formula, space group, case, functional, computed band gap [eV]
ZnCd3Se3Te(010) surface, No. 8, 6.4 Å thick layer, r2SCAN+rVV10, 2.14